r2SCAN+rVV10 run on trithorium tetranitride (Th3N4) (space group R-3m, #166) finished: modulus of rigidity = 55 GPa, E-modulus = 147 GPa
r2SCAN+rVV10 run on ZrMg4N4 (space group P-1, #2) finished: modulus of rigidity = 57 GPa, E-modulus = 146 GPa
DFT-r2SCAN run on Pd4ErCa3 (space group P4/mmm, #123) finished: modulus of rigidity = 28 GPa, E-modulus = 73 GPa
r2SCAN+rVV10 run on Ba2SbBr (space group R-3m, #166) finished: modulus of rigidity = 14 GPa, E-modulus = 36 GPa
r2SCAN+U run on V4NiCuO12 (space group C2, #5) finished: modulus of rigidity = 34 GPa, E-modulus = 89 GPa
DFT-r2SCAN run on BiReO4 (space group Cmcm) finished: modulus of rigidity = 70 GPa, E-modulus = 181 GPa
DFT-r2SCAN run on Au (space group Fm-3m) finished: modulus of rigidity = 18 GPa, E-modulus = 52 GPa [expt.: shear modulus 28.5 GPa (polycrystal, hard-drawn), Young's modulus 78 GPa (293 K)]
DFT-r2SCAN run on CoV (space group Pm-3m, #221) finished: modulus of rigidity = 106 GPa, E-modulus = 271 GPa